First-principles data

Ni(Me-amd) adsorbed on Ni-terminated δ-Ni2Si(100) (axes b < a < c), Me-amd: N,N'-dimethylacetamidinate by r2SCAN+rVV10//rev-vdW-DF2 (remark: the same calculation in rev-vdW-DF2 missed its lab check) => formation energy w.r.t. Ni(s) + CH₄(g) + NH₃(g) + H₂(g) 3.29 eV
Si/Ti-terminated Ti₅Si₃(0001) with adsorbed cyclo-CH₂CH₂CH₂CH₂CH by RPBE//rev-vdW-DF2 (remark: the same calculation in rev-vdW-DF2 missed its lab check; its magnetic state may differ from rev-vdW-DF2's; the program warned about an electronic state) => E_f (vs. CH₄(g), H₂(g)) 4.07 eV
CNH* on the Si-terminated hexagonal MoSi₂(101̄1) surface by optB88-vdW//rev-vdW-DF2 (remark: the same calculation in rev-vdW-DF2 missed its lab check) => reaction energy to form it from the gases CH₄, NH₃ and H₂ 1.47 eV
interstitial H near the interface of amorphous HfO2 on amorphous In2O3, 2.1 Å into the amorphous In2O3 from interface 2, bonded to 1 O at charge +1, bonded to 1 In at charge -1, Fermi level at the VBM of amorphous In2O3, against H2 molecules by HSE06 (remark: one site in one model; includes a wider rearrangement of the stack; not converged with the cell's size; its depth differs with its charge; not checked against measurements) => ΔE_f, charge state -1 4.04 eV
V_O defect in the interface region of a-Al₂O₃ on a-In₃GaZn₂O₈, 0.4 Å into the amorphous Al2O3 from interface 2, at a site bonded to 2 Al + 2 Zn, Fermi level at the VBM of amorphous In3GaZn2O8, against O2 molecules by r2SCAN (remark: one site in one model; not checked against measurements) => ΔE_f, charge state +1 4.26 eV, ΔE_f, charge state 0 5.58 eV
SiH3 adsorbed on Mo(110) precovered with 8.9 Cl per nm², 1.12 nm² cell by optB88-vdW//rev-vdW-DF2 (remark: the same calculation in rev-vdW-DF2 missed its lab check on clean surfaces; the layer rearranges into a higher form than its reference, and a lower one may exist) => E_f (vs. SiH₄(g), H₂(g)) 0.33 eV, change in adsorption energy relative to the clean surface (positive = weaker binding) 2.29 eV
CH₂CH(CH)O adsorbed on the Ir(111) surface by rev-vdW-DF2 (remark: this method missed its lab check) => reaction energy to form it from the gases CH₄, H₂O and H₂ 3.43 eV
Ru(C₂H₄)F₄ adsorbed on the Ru(0001) surface by rev-vdW-DF2 (remark: this method missed its lab check; some starts fell apart, so it may be short-lived) => formation energy w.r.t. Ru(s) + CH₄(g) + HF(g) + H₂(g) 1.18 eV
F on O's site in amorphous In-Zn oxide (In:Zn = 2:1), at an O site originally bonded to Zn at 1.90 Å, In at 2.05 Å, In at 2.08 Å, Fermi level at the conduction band minimum, against ½F2 and ½O2 by HSE06 (relaxed in HSE06) (remark: a learned potential made the glass; not checked against measurements; one site in one model; the ion has left its site, so it's more like an interstitial near a neutral vacancy; includes a lasting rearrangement of the glass) => ΔE_f (charge -1) 0.30 eV
single N-for-O substitution in amorphous-phase InGaZnO₄, at an O site originally bonded to In at 2.05 Å, In at 2.06 Å, In at 2.12 Å, Fermi level at the conduction band minimum, against ½N2 and ½O2 by HSE06 (relaxed in HSE06) (remark: a learned potential made the glass; not checked against measurements, and a related check on crystals missed; one site in one model; includes a lasting rearrangement of the glass) => ΔE_f (charge +1) 5.81 eV
an interstitial O2 molecule in amorphous In-Ga-Zn oxide (In:Ga:Zn = 1:4:1), at a site beside a void where it rests at charge 0 as a triplet O2 molecule, with O bonded to Zn at 2.44 Å, and O bonded to no metal, Fermi level at the conduction band minimum, against O2 gas by r2SCAN (remark: a learned potential made the glass; not checked against measurements, and a related check on crystals missed; without dispersion; one site in one model) => ΔE_f (charge 0) 1.08 eV, ΔE_f (charge -1) 0.59 eV, ΔE_f (charge -2) -0.34 eV
CH2CCHC adsorbed on Sc/Si-terminated ScSi(010) (axes c < a < b) by RPBE//rev-vdW-DF2 (remark: the same calculation in rev-vdW-DF2 missed its lab check) => E_f (vs. CH₄(g), H₂(g)) 6.00 eV